DFT results

Ni7Gd3B2 (P63/mmc)
functional: r2SCAN
B_0: 143 GPa

CaSc4O6 (C2/m)
functional: r2SCAN
B_0: 149 GPa

Cd3Mg2Se5 (I-4m2)
functional: r2SCAN
B_0: 51 GPa

AuPd6Te (Fm-3m)
functional: r2SCAN
B_0: 162 GPa

SnTi3O8 (Cmmm)
functional: r2SCAN
B_0: 228 GPa

Ti3NbC4 (R-3m)
functional: r2SCAN
B_0: 275 GPa

PdNa2C2 (P-3m1)
functional: r2SCAN+rVV10
B_0: 51 GPa

RbAu3Ga2 (Pnma)
functional: r2SCAN
B_0: 68 GPa

Hf4PdC3 (P63/mmc)
functional: r2SCAN+rVV10
B_0: 207 GPa

AlZr3N4 (Pm-3m)
functional: r2SCAN
B_0: 243 GPa

Zn3MgSc2 (P4/mmm)
functional: r2SCAN
B_0: 72 GPa

Hf3Te2 (I4/mmm)
functional: r2SCAN+D4
B_0: 50 GPa

L21 AlNbCo2
functional: r2SCAN
B_0: 201 GPa

shandite Sn2Rh3S2
functional: r2SCAN+rVV10
B_0: 125 GPa

GeSi2Se6 (C2/c)
functional: r2SCAN+rVV10
B_0: 27 GPa

Al2Ca4Si2O11 (R-3c)
functional: r2SCAN
B_0: 158 GPa

MnZnTe2 (P-4m2)
functional: r2SCAN+rVV10
B_0: 47 GPa

TaTi2C (C2/m)
functional: r2SCAN
B_0: 171 GPa

Ga2Pd5Ge (Pbam)
functional: r2SCAN
B_0: 147 GPa

BeFe3Ta2 (R-3m)
functional: r2SCAN
B_0: 198 GPa

Cu3Zn (P-6m2)
functional: r2SCAN
B_0: 146 GPa

V3NbO8 (Cmmm)
functional: r2SCAN+U
B_0: 240 GPa

Ga3SrGe (I4mm)
functional: r2SCAN
B_0: 57 GPa

Al6MoHf (P4/mmm)
functional: r2SCAN
B_0: 131 GPa

trigonal yttrium oxyfluoride
functional: r2SCAN+rVV10
B_0: 151 GPa

CdTl2GeTe4 (I-42m)
functional: r2SCAN
B_0: 23 GPa

BaNa3Ge3 (P63/m)
functional: r2SCAN
B_0: 24 GPa

Al8Mn4Th (I4/mmm)
functional: r2SCAN
B_0: 95 GPa

Nb3Zr (Immm)
functional: r2SCAN
B_0: 144 GPa

In5P3Te3 (Pc)
functional: r2SCAN
B_0: 42 GPa

AcSiSe3 (P21/c)
functional: r2SCAN+D4
B_0: 44 GPa

Ti4LiN5 (I4/m)
functional: PBEsol
B_0: 265 GPa